Relaxed structures from a DFT study of interstitial O near the interface of amorphous HfO2 on amorphous InGaZn4O7

They can include metastable forms and reference structures, such as a clean host or a free molecule. Learned potentials proposed many of the starting structures, and made any amorphous part.

A periodic cell (Ga11Hf40In11O158Zn44), relaxed in r2SCAN:
264
Lattice="11 0 0 0 11 0 0 0 26.5684" pbc="T T T"
Hf 0.993 5.612 0.056
O 4.402 8.635 0.194
O 10.891 7.127 0.615
O 2.882 6.515 0.677
O 9.71 9.515 0.848
In 1.45 2.451 0.891
O 6.808 8.978 0.876
Zn 7.334 7.098 1.077
Zn 0.173 10.761 1.058
O 6.16 5.55 1.339
Zn 5.888 1.818 1.399
Zn 2.848 8.382 1.477
O 5.176 10.993 1.526
O 1.249 4.416 1.608
O 1.857 9.969 1.577
In 7.986 10.539 1.571
Zn 4.398 6.009 1.962
O 10.847 1.549 2.053
Zn 3.344 0.057 2.192
Zn 10.108 7.979 2.205
O 7.79 1.456 2.324
O 2.62 1.847 2.523
Zn 5.559 9.122 2.452
O 5.38 3.243 2.576
O 8.894 4.127 2.686
Zn 6.912 4.363 2.705
Ga 9.294 2.363 2.792
O 8.392 7.254 2.791
O 4.256 7.799 2.877
Zn 1.466 5.158 3.344
O 3.447 5.424 3.63
O 7.048 9.95 3.561
O 0.102 6.497 3.682
Zn 0.982 1.838 3.751
In 3.741 3.207 3.764
O 10.254 9.171 3.915
O 3.995 10.574 4.037
In 9.036 5.712 4.131
Zn 5.798 0.225 4.373
O 9.958 1.881 4.532
O 1.742 3.499 4.521
Zn 8.183 8.681 4.455
O 7.084 4.878 4.632
Ga 3.648 7.068 4.585
O 2.195 8.343 4.584
Zn 10.136 10.938 4.726
Ga 0.403 7.953 4.777
O 5.045 2.051 5.036
O 1.26 0.285 5.11
Ga 2.734 10.027 5.182
Zn 6.373 3.357 5.484
O 8.268 7.2 5.679
O 5.048 7.378 5.73
O 10.036 4.957 5.88
Zn 1.033 4.68 5.984
Zn 9.553 3.066 6.124
Zn 6.526 6.138 6.109
O 8.892 10.395 6.11
O 2.35 6.083 6.311
O 6.013 10.838 6.382
O 0.082 7.945 6.581
Ga 1.179 1.352 6.654
O 7.764 2.42 6.744
Zn 4.675 1.291 6.767
Zn 5.363 8.986 6.756
Ga 7.686 0.502 6.944
O 5.345 4.5 6.881
O 3.298 9.494 6.895
O 0.438 2.985 6.961
In 9.462 6.579 7.335
O 2.852 1.135 7.404
Zn 10.191 9.569 7.377
Zn 3.709 5.301 7.482
Zn 1.982 7.654 7.566
O 0.106 0.292 7.721
O 7.623 5.531 7.974
In 6.58 3.655 8.42
O 6.349 8.348 8.356
O 5.235 2.014 8.5
Ga 2.663 10.46 8.472
Zn 0.641 3.888 8.748
O 10.688 5.575 8.74
O 7.707 0.272 8.755
O 9.403 8.39 8.761
O 1.468 9.082 8.85
O 2.604 4.146 8.892
O 3.504 6.902 8.854
Zn 3.322 2.359 9.205
Ga 0.237 0.93 9.453
Zn 4.635 8.366 9.462
Zn 5.749 0.55 9.631
In 6.731 6.466 9.611
O 4.199 10.259 9.597
O 2.042 0.78 9.836
O 10.662 2.598 9.825
In 7.71 9.347 9.808
O 5.348 4.893 10.026
In 10.953 8.945 10.323
Zn 8.275 1.36 10.428
O 7.371 3.123 10.404
In 3.293 5.513 10.449
O 10.105 10.879 10.395
Ga 10.278 5.925 10.473
O 8.427 6.128 10.882
O 6.051 8.001 10.867
O 4.079 2.1 11.036
O 0.54 7.111 11.087
O 6.907 10.99 11.1
Zn 5.578 3.356 11.361
O 8.939 8.868 11.508
In 3.326 10.989 11.529
Zn 8.41 4.275 11.637
O 10.412 4.559 11.727
Zn 10.761 2.636 11.783
O 1.585 9.795 11.924
O 2.28 4.599 12.068
O 3.714 6.889 12.101
Zn 2.071 7.958 12.183
O 9.078 1.603 12.296
Zn 9.41 10.631 12.253
Zn 2.741 2.674 12.388
Zn 8.296 7.39 12.556
Ga 5.166 7.951 12.586
O 4.709 9.742 12.586
Zn 6.377 10.781 12.947
O 1.018 1.826 12.964
Zn 0.562 5.46 13.068
O 5.138 4.015 13.154
O 6.545 7.023 13.424
O 3.703 0.942 13.455
O 8.173 4.11 13.559
Zn 3.484 5.134 13.595
Zn 1.049 10.867 13.689
O 6.536 1.618 13.779
O 1.393 7.124 13.787
Ga 8.266 2.28 13.866
O 9.553 6.669 13.881
O 10.212 9.973 13.878
Zn 6.472 5.083 13.984
Zn 10.751 8.127 14.335
O 7.163 9.586 14.28
O 2.946 3.215 14.385
O 10.93 4.275 14.629
Zn 4.078 10.267 14.602
Hf 4.799 2.238 14.668
O 4.52 8.214 14.721
O 2.186 9.724 14.883
Hf 1.132 2.696 14.977
O 9.319 1.528 15.175
Hf 9.281 5.264 15.342
O 3.115 5.763 15.416
Hf 2.584 7.72 15.435
Hf 8.742 10.323 15.367
Hf 6.503 7.843 15.537
O 0.983 0.858 15.59
O 7.263 5.895 15.613
O 4.762 0.691 16.014
O 5.106 3.775 16.01
O 8.469 8.347 16.114
O 8.2 3.757 16.217
O 0.65 7.951 16.166
O 7.533 0.463 16.532
O 10.247 10.007 16.624
O 1.833 3.316 16.801
Hf 1.311 10.286 16.865
O 5.374 6.574 17.019
O 5.87 9.101 17.014
Hf 3.386 4.634 17.092
O 9.821 6.032 17.123
Hf 8.736 2.065 17.21
O 2.907 8.787 17.2
Hf 6.599 4.707 17.364
Hf 10.098 8.039 17.468
Hf 5.847 0.065 17.66
O 10.253 3.518 18.04
O 1.94 0.712 18.076
Hf 4.461 7.916 18.212
O 10.154 1.04 18.297
O 7.238 2.847 18.31
O 2.966 6.227 18.284
Hf 0.906 2.318 18.517
O 4.877 4.253 18.468
O 7.677 5.789 18.724
O 0.32 9.408 18.652
O 8.744 8.665 18.917
O 7.499 0.276 18.998
O 4.753 9.868 18.987
O 5.091 1.48 19.201
O 2.31 3.803 19.218
Hf 9.554 5.099 19.171
O 0.3 6.866 19.32
Hf 9.369 10.601 19.556
O 5.634 7.398 19.855
Hf 4.19 3.228 20.068
Hf 1.85 5.685 20.064
Hf 7.208 1.97 20.294
Hf 7.659 7.702 20.31
O 8.655 3.617 20.35
Hf 1.071 8.773 20.371
O 0.621 2.014 20.526
O 2.393 10.319 20.525
O 2.786 7.593 20.567
Hf 4.352 10.972 20.557
O 10.941 4.676 20.727
O 8.982 1.105 20.85
O 8.982 6.401 20.909
O 5.928 3.44 21.041
O 10.882 10.357 21.049
O 3.611 5.025 21.132
O 3.319 1.674 21.161
O 8.348 9.513 21.291
O 6.156 0.517 21.434
Hf 9.992 2.734 21.58
Hf 4.685 7.4 21.685
Hf 1.579 0.71 21.818
O 4.684 9.445 21.921
O 10.917 8.013 22.061
O 6.698 7.978 22.17
O 1.417 5.991 22.267
Hf 10.245 5.892 22.429
O 7.882 2.55 22.649
O 5.678 5.879 22.724
Hf 6.576 10.051 22.746
Hf 9.857 9.913 22.836
Hf 6.555 4.069 22.916
O 10.853 1.171 22.953
O 1.687 9.736 22.957
O 1.811 3.356 23.068
Hf 3.073 4.769 23.094
O 10.325 3.951 23.206
O 8.293 5.529 23.394
O 3.501 7.17 23.373
O 4.683 3.378 23.497
Hf 1.494 7.759 23.459
O 8.266 10.937 23.552
O 2.365 1.022 23.754
O 8.783 8.365 23.84
Hf 7.127 7.088 24.121
O 5.716 0.591 24.234
Hf 0.552 2.513 24.496
O 10.949 6.754 24.466
O 6.001 8.904 24.501
Hf 7.741 1.552 24.659
O 10.833 9.647 24.675
Hf 4.049 1.926 24.831
O 7.176 3.635 24.933
Zn 9.135 4.188 24.89
O 2.156 5.645 24.878
Hf 1.856 10.467 24.968
O 9.531 2.125 25.093
O 3.524 5.135 25.137
O 2.2 8.458 25.256
O 5.725 6.29 25.38
Hf 3.922 7.2 25.499
Hf 9.855 8.122 25.637
O 2.353 2.83 25.661
O 3.661 0.052 25.76
O 10.942 4.122 25.802
O 8.257 6.954 25.915
O 0.78 0.839 26.047
Hf 5.55 10.209 26.058
Zn 5.905 4.462 26.24
O 7.269 0.429 26.32
O 5.133 2.642 26.338

A periodic cell (Ga11Hf40In11O158Zn44), relaxed in r2SCAN:
264
Lattice="11 0 0 0 11 0 0 0 26.5684" pbc="T T T"
O 4.335 8.61 0.162
O 10.874 7.095 0.55
O 2.839 6.479 0.738
In 1.507 2.476 0.84
O 6.764 8.919 0.902
O 9.727 9.491 0.876
Zn 7.335 7.055 1.067
Zn 0.165 10.779 1.064
O 6.166 5.497 1.315
Zn 5.915 1.684 1.492
O 1.251 4.417 1.506
Zn 2.835 8.366 1.527
O 5.151 10.903 1.545
O 1.831 9.951 1.597
In 7.986 10.462 1.575
O 10.869 1.557 2.033
Zn 4.411 6.003 1.956
Zn 3.325 0.03 2.198
Zn 10.142 7.921 2.181
O 7.811 1.391 2.325
O 2.641 1.839 2.488
O 5.39 3.217 2.521
Zn 5.545 9.086 2.489
O 8.89 4.091 2.685
Zn 6.919 4.338 2.721
Ga 9.306 2.33 2.776
O 8.408 7.216 2.769
O 4.241 7.766 2.897
Zn 1.48 5.144 3.233
O 3.464 5.385 3.613
O 7.048 9.915 3.573
Zn 0.992 1.823 3.716
In 3.754 3.191 3.739
O 0.12 6.483 3.652
O 10.246 9.147 3.915
O 3.991 10.575 4.049
In 9.051 5.687 4.117
Zn 5.803 0.193 4.386
Zn 8.206 8.655 4.445
O 9.963 1.86 4.522
O 1.737 3.496 4.462
O 7.091 4.864 4.63
Ga 3.62 7.01 4.624
O 2.193 8.331 4.575
Zn 10.142 10.919 4.723
Ga 0.404 7.935 4.764
O 5.061 2.048 5.017
O 1.263 0.275 5.096
Ga 2.73 10.008 5.182
Zn 6.39 3.345 5.499
O 8.282 7.176 5.669
O 5.054 7.362 5.726
Zn 1.058 4.675 5.921
O 10.057 4.948 5.864
Zn 9.574 3.054 6.108
Zn 6.535 6.13 6.104
O 8.902 10.381 6.115
O 2.396 6.083 6.256
O 6.018 10.832 6.387
Ga 1.187 1.344 6.637
O 0.101 7.926 6.574
O 7.782 2.411 6.743
Zn 5.367 8.972 6.747
Zn 4.683 1.295 6.755
Ga 7.699 0.493 6.943
O 0.469 2.989 6.935
O 5.355 4.49 6.881
O 3.294 9.468 6.895
In 9.474 6.568 7.327
O 2.862 1.118 7.386
Zn 10.213 9.559 7.375
Zn 3.72 5.297 7.484
Zn 2.003 7.667 7.546
O 0.104 0.302 7.71
O 7.632 5.524 7.972
In 6.586 3.651 8.427
O 6.354 8.341 8.35
O 5.237 2.011 8.495
Ga 2.669 10.459 8.468
Zn 0.653 3.886 8.724
O 10.696 5.57 8.734
O 7.707 0.27 8.756
O 3.498 6.901 8.842
O 9.409 8.386 8.755
O 1.458 9.093 8.837
O 2.615 4.15 8.883
Zn 3.328 2.361 9.202
Ga 0.242 0.933 9.444
Zn 4.639 8.36 9.456
Zn 5.751 0.545 9.626
In 6.741 6.465 9.606
O 4.201 10.254 9.594
O 2.049 0.786 9.825
O 10.68 2.605 9.818
In 7.715 9.346 9.804
O 5.352 4.898 10.027
In 10.954 8.948 10.319
Zn 8.274 1.358 10.433
O 7.372 3.123 10.409
In 3.295 5.516 10.45
O 10.109 10.887 10.39
Ga 10.288 5.922 10.466
O 8.435 6.128 10.877
O 6.059 8.004 10.86
O 4.08 2.107 11.036
O 0.547 7.113 11.076
O 6.908 10.991 11.101
Zn 5.578 3.363 11.37
O 8.945 8.872 11.503
In 3.329 10.995 11.527
Zn 8.417 4.276 11.638
O 10.418 4.559 11.725
Zn 10.769 2.635 11.778
O 1.585 9.803 11.92
O 2.289 4.603 12.075
O 3.716 6.904 12.086
Zn 2.072 7.965 12.175
Zn 9.414 10.636 12.25
O 9.081 1.609 12.298
Zn 2.745 2.675 12.396
Zn 8.303 7.392 12.549
Ga 5.17 7.958 12.578
O 4.71 9.749 12.583
Zn 6.374 10.794 12.949
O 1.019 1.832 12.973
Zn 0.559 5.462 13.071
O 5.138 4.025 13.166
O 6.55 7.032 13.417
O 3.713 0.953 13.454
O 8.174 4.115 13.56
Zn 3.475 5.131 13.619
Zn 1.046 10.878 13.693
O 6.536 1.629 13.784
O 1.396 7.126 13.776
Ga 8.269 2.284 13.871
O 9.556 6.667 13.874
O 10.211 9.98 13.877
Zn 6.476 5.096 13.98
Zn 10.748 8.13 14.327
O 7.16 9.595 14.28
O 2.948 3.218 14.393
O 10.93 4.278 14.634
Zn 4.075 10.274 14.599
Hf 4.801 2.25 14.682
O 4.519 8.216 14.715
O 2.184 9.735 14.88
Hf 1.136 2.706 14.992
O 9.318 1.535 15.183
Hf 9.275 5.264 15.341
O 3.104 5.765 15.443
Hf 2.582 7.725 15.423
Hf 8.742 10.332 15.369
Hf 6.505 7.854 15.532
O 0.984 0.868 15.604
O 7.258 5.902 15.614
O 4.755 0.695 16.016
O 5.1 3.777 16.042
O 8.472 8.349 16.101
O 8.193 3.762 16.224
O 0.645 7.949 16.151
O 7.524 0.471 16.53
O 10.246 10.009 16.623
O 1.837 3.326 16.818
Hf 1.309 10.284 16.869
O 5.365 6.571 17.019
O 5.875 9.105 17.015
Hf 3.385 4.653 17.139
O 9.814 6.03 17.119
Hf 8.726 2.069 17.223
O 2.902 8.781 17.191
Hf 6.593 4.716 17.375
Hf 10.099 8.036 17.46
Hf 5.837 0.075 17.663
O 1.937 0.703 18.089
O 10.246 3.521 18.055
Hf 4.458 7.917 18.206
O 10.151 1.04 18.297
O 7.234 2.872 18.323
O 2.972 6.239 18.337
Hf 0.903 2.314 18.517
O 4.881 4.271 18.513
O 0.333 9.377 18.639
O 7.679 5.828 18.734
O 8.735 8.668 18.894
O 7.489 0.304 18.989
O 4.738 9.876 18.977
O 5.08 1.5 19.212
O 2.311 3.808 19.242
Hf 9.564 5.111 19.18
O 0.277 6.824 19.323
Hf 9.344 10.603 19.56
O 5.598 7.385 19.854
Hf 4.178 3.245 20.117
Hf 1.831 5.663 20.127
Hf 7.192 1.997 20.304
Hf 7.641 7.677 20.26
O 8.641 3.631 20.367
Hf 1.062 8.761 20.377
O 0.616 2.005 20.518
O 2.745 7.569 20.642
O 2.389 10.302 20.558
Hf 4.344 10.972 20.557
O 10.928 4.661 20.737
O 8.96 1.117 20.849
O 8.952 6.399 20.935
O 10.874 10.354 21.029
O 5.91 3.45 21.1
O 3.311 1.667 21.176
O 3.581 5.013 21.244
O 8.344 9.519 21.26
O 6.144 0.533 21.422
Hf 9.989 2.734 21.57
Hf 4.667 7.377 21.708
Hf 1.564 0.709 21.815
O 4.689 9.438 21.903
O 10.937 7.976 22.035
O 6.697 7.984 22.119
O 1.389 5.926 22.305
Hf 10.199 5.877 22.463
O 7.845 2.549 22.692
Hf 6.592 10.055 22.706
O 5.729 5.901 22.792
Hf 9.88 9.895 22.822
O 10.832 1.154 22.937
O 1.746 3.302 22.992
Hf 6.503 4.037 23.003
O 1.596 9.701 22.993
O 10.295 3.924 23.205
Hf 2.988 4.703 23.227
O 8.277 5.463 23.444
O 3.528 7.251 23.402
O 4.6 3.356 23.546
Hf 1.482 7.669 23.462
O 8.279 10.912 23.531
O 8.833 8.299 23.731
O 2.33 0.994 23.761
Hf 7.175 7.118 24.009
O 5.721 0.575 24.199
O 10.86 6.736 24.434
Hf 0.534 2.485 24.477
O 6.133 8.944 24.485
Hf 7.736 1.489 24.674
O 10.732 9.718 24.729
Hf 4.046 1.81 24.807
O 2.226 5.742 24.847
Zn 9.101 4.117 24.894
O 7.134 3.568 25.019
Hf 1.793 10.423 24.966
O 9.527 2.074 25.095
O 4.817 5.341 25.306
O 2.056 8.411 25.301
O 5.701 6.518 25.432
Hf 3.735 7.152 25.54
O 2.41 2.925 25.575
Hf 9.837 8.12 25.629
O 3.635 10.946 25.702
O 10.928 4.078 25.757
O 8.192 7.034 25.874
O 0.824 0.88 26.059
Hf 5.54 10.139 26.055
O 7.278 0.34 26.318
O 5.093 2.359 26.396
Zn 5.875 4.119 26.485
Hf 1 5.604 26.462

A periodic cell (Ga11Hf40In11O158Zn44), relaxed in r2SCAN:
264
Lattice="11 0 0 0 11 0 0 0 26.5684" pbc="T T T"
O 4.371 8.643 0.257
O 5.191 7.428 0.437
O 10.877 7.107 0.559
O 2.81 6.526 0.712
In 1.447 2.507 0.849
O 6.836 9.109 0.938
O 9.729 9.514 0.856
Zn 7.285 7.156 1.11
Zn 0.194 10.761 1.052
O 6.251 5.44 1.302
Zn 5.905 1.804 1.434
O 5.153 0.001 1.517
O 1.226 4.462 1.486
Zn 2.745 8.286 1.638
O 1.872 9.938 1.557
In 8.06 10.591 1.614
O 10.864 1.553 2.034
Zn 4.502 6.073 1.965
Zn 3.328 0.071 2.168
Zn 10.12 7.947 2.179
O 7.822 1.498 2.338
O 2.628 1.874 2.476
O 5.434 3.204 2.638
Zn 5.561 9.205 2.554
O 8.952 4.15 2.703
Zn 6.971 4.324 2.708
Ga 9.341 2.389 2.798
O 8.381 7.29 2.793
O 4.26 7.846 2.945
Zn 1.483 5.202 3.204
O 3.469 5.443 3.583
O 0.116 6.538 3.64
O 7.066 10.021 3.612
Zn 1.007 1.853 3.725
In 3.74 3.238 3.737
O 10.251 9.201 3.908
O 4.008 10.608 4.022
In 9.045 5.747 4.126
Zn 5.797 0.293 4.404
O 1.73 3.552 4.439
O 9.989 1.899 4.535
Zn 8.202 8.726 4.475
O 7.107 4.893 4.633
Ga 3.629 7.046 4.632
O 2.191 8.372 4.563
Zn 10.15 10.961 4.734
Ga 0.402 7.984 4.759
O 1.284 0.314 5.099
O 5.017 2.086 5.065
Ga 2.751 10.045 5.168
Zn 6.367 3.381 5.476
O 8.282 7.225 5.679
O 5.056 7.386 5.749
Zn 1.059 4.716 5.909
O 10.062 4.993 5.866
Zn 9.572 3.101 6.111
Zn 6.543 6.156 6.107
O 8.905 10.409 6.117
O 2.406 6.118 6.247
O 6.017 10.865 6.402
Ga 1.19 1.375 6.644
O 0.104 7.959 6.57
O 7.781 2.442 6.737
Zn 5.379 9.004 6.75
Zn 4.68 1.318 6.791
Ga 7.702 0.524 6.946
O 0.477 3.025 6.925
O 5.359 4.521 6.885
O 3.3 9.506 6.885
In 9.478 6.6 7.331
O 2.855 1.149 7.412
Zn 10.218 9.587 7.378
Zn 3.725 5.328 7.484
Zn 2.008 7.696 7.538
O 0.101 0.332 7.708
O 7.638 5.549 7.974
In 6.595 3.672 8.417
O 6.36 8.366 8.356
O 5.241 2.039 8.517
Ga 2.67 10.481 8.469
Zn 0.653 3.907 8.719
O 10.695 5.59 8.734
O 7.714 0.295 8.759
O 3.496 6.924 8.842
O 9.415 8.409 8.754
O 1.458 9.116 8.829
O 2.616 4.171 8.881
Zn 3.323 2.382 9.214
Ga 0.243 0.948 9.448
Zn 4.643 8.378 9.456
Zn 5.751 0.564 9.635
In 6.742 6.481 9.61
O 4.202 10.271 9.594
O 2.046 0.797 9.84
O 10.681 2.622 9.813
In 7.72 9.365 9.801
O 5.35 4.916 10.027
In 10.96 8.961 10.32
Zn 8.271 1.375 10.432
O 7.373 3.142 10.407
In 3.293 5.533 10.447
O 10.112 10.897 10.391
Ga 10.287 5.934 10.468
O 8.436 6.141 10.88
O 6.053 8.012 10.864
O 4.081 2.115 11.042
O 6.909 0 11.101
O 0.55 7.124 11.072
Zn 5.576 3.378 11.361
In 3.326 -0.001 11.53
O 8.944 8.881 11.501
Zn 8.416 4.289 11.64
O 10.415 4.569 11.724
Zn 10.765 2.645 11.773
O 1.583 9.803 11.919
O 2.285 4.609 12.069
O 3.711 6.904 12.092
Zn 2.068 7.966 12.18
Zn 9.414 10.643 12.249
O 9.08 1.615 12.294
Zn 2.738 2.682 12.387
Zn 8.301 7.402 12.55
Ga 5.166 7.959 12.58
O 4.707 9.75 12.584
Zn 6.373 10.791 12.946
O 1.016 1.829 12.959
Zn 0.563 5.457 13.07
O 5.137 4.025 13.163
O 6.548 7.031 13.416
O 3.701 0.945 13.457
O 8.174 4.114 13.56
Zn 3.476 5.128 13.614
Zn 1.044 10.871 13.686
O 6.533 1.625 13.782
O 1.387 7.122 13.777
Ga 8.264 2.283 13.867
O 9.547 6.669 13.879
O 10.207 9.978 13.875
Zn 6.474 5.093 13.978
Zn 10.742 8.128 14.329
O 7.16 9.591 14.276
O 2.942 3.216 14.381
O 10.926 4.271 14.627
Zn 4.073 10.268 14.601
Hf 4.795 2.243 14.675
O 4.513 8.207 14.713
O 2.18 9.724 14.875
Hf 1.129 2.694 14.977
O 9.312 1.528 15.178
Hf 9.274 5.259 15.338
O 3.099 5.757 15.439
Hf 2.575 7.714 15.42
Hf 8.737 10.332 15.366
Hf 6.504 7.844 15.525
O 0.974 0.856 15.589
O 7.259 5.893 15.61
O 4.756 0.693 16.013
O 5.091 3.767 16.036
O 8.461 8.348 16.109
O 8.191 3.755 16.225
O 0.638 7.948 16.154
O 7.527 0.466 16.538
O 10.236 10.003 16.622
O 1.83 3.307 16.799
Hf 1.3 10.272 16.857
O 5.376 6.566 17.011
O 5.864 9.107 16.997
Hf 3.38 4.63 17.126
O 9.811 6.024 17.119
Hf 8.726 2.065 17.224
O 2.894 8.771 17.187
Hf 6.596 4.707 17.376
Hf 10.083 8.03 17.461
Hf 5.838 0.074 17.662
O 1.937 0.69 18.071
O 10.247 3.513 18.053
Hf 4.47 7.924 18.18
O 10.145 1.028 18.3
O 7.234 2.849 18.329
O 2.969 6.223 18.323
Hf 0.902 2.297 18.505
O 4.882 4.26 18.503
O 0.317 9.38 18.639
O 7.679 5.79 18.74
O 8.735 8.639 18.922
O 7.489 0.274 19.007
O 4.724 9.874 18.961
O 5.084 1.475 19.206
O 2.308 3.787 19.205
Hf 9.56 5.099 19.182
O 0.274 6.827 19.321
Hf 9.348 10.589 19.564
O 5.635 7.442 19.823
Hf 4.183 3.211 20.089
Hf 1.831 5.647 20.087
Hf 7.202 1.975 20.323
Hf 7.653 7.679 20.323
O 8.652 3.61 20.367
Hf 1.057 8.747 20.363
O 0.629 1.978 20.511
O 2.384 10.289 20.533
O 2.734 7.544 20.632
Hf 4.344 10.949 20.555
O 10.942 4.653 20.733
O 8.977 1.096 20.859
O 8.969 6.379 20.95
O 10.874 10.319 21.049
O 5.881 3.372 21.122
O 3.32 1.643 21.177
O 3.548 4.965 21.187
O 8.355 9.488 21.285
O 6.155 0.488 21.432
Hf 10.014 2.722 21.561
Hf 4.677 7.36 21.648
Hf 1.577 0.683 21.824
O 4.669 9.432 21.917
O 10.95 7.963 22.062
O 6.681 8.011 22.198
O 1.385 5.911 22.337
O 5.817 5.848 22.428
Hf 10.209 5.875 22.48
O 7.835 2.528 22.661
Hf 9.87 9.833 22.831
Hf 6.548 10.043 22.753
O 10.847 1.124 22.939
O 1.742 3.246 22.972
Hf 6.518 4.071 22.994
O 1.672 9.692 22.978
Hf 2.965 4.674 23.148
O 10.298 3.917 23.195
O 3.561 7.131 23.337
Hf 1.54 7.694 23.447
O 8.283 5.47 23.477
O 4.611 3.434 23.614
O 8.277 10.842 23.571
O 2.373 0.966 23.775
O 8.841 8.226 23.768
Hf 7.086 7.049 24.082
O 5.755 0.558 24.243
Hf 0.561 2.435 24.48
O 10.979 6.71 24.505
Hf 7.796 1.514 24.625
O 6.01 8.85 24.577
O 10.823 9.609 24.711
Hf 4.055 1.866 24.858
Zn 9.158 4.119 24.901
O 2.484 5.588 24.938
O 7.215 3.534 24.981
O 5.551 5.873 24.985
Hf 1.87 10.398 24.977
O 9.582 2.055 25.097
O 2.261 8.389 25.238
Hf 3.894 7.039 25.476
O 2.405 2.851 25.602
Hf 9.816 8.091 25.639
O 10.997 4.065 25.736
O 3.7 10.955 25.754
O 8.122 7.033 25.908
O 0.846 0.828 26.053
Hf 5.652 10.256 26.072
O 7.312 0.477 26.334
Zn 5.941 4.362 26.256
O 5.104 2.57 26.376
Hf 1.043 5.647 26.43
